| Formula | Space group | Case | Theory | Remark | Substitution energy [eV] |
|---|---|---|---|---|---|
| nickel germanate | Fd-3m | Al(Ni), 1 of 8 replaced | r2SCAN meta-GGA | doubtful | -3.0 |
| V5BGe3 | P6_3/mcm | Cr(V) (8-fold site), 1 of 20 replaced | WC | doubtful: it includes the strain energy of another functional's geometry | 0.7 |